First-principles data

According to rev-vdW-DF2, ordered MoS0.5Se1.5 (P3m1, no. 156) has an elastic stiffness coefficient c33 of 51.39 GPa, an elastic stiffness coefficient c44 of 17.33 GPa and a νH of 0.212.